α-cristobalite SiO2(101) with 4.9 single silanols per nm², band of the Hf-O stretch of O bonded to Hf and Y (one mode per cell) at the reacting site after the step Y-O-H* + HfCl4 → Y-O-HfCl3* + HCl (earlier: YCp3 binds at O-H and loses Cp as CpH, then H2O replaces the grafted group's Cp with OH, releasing CpH (twice)), 1.6 nm² cell by DFT-PBEsol (remark: another conformer than in r2SCAN+rVV10; one OH had gained or lost an atom beforehand, which the equation doesn't show; the product may have lower forms) => mean length of the bonds involved in the stretch 1.840 angstrom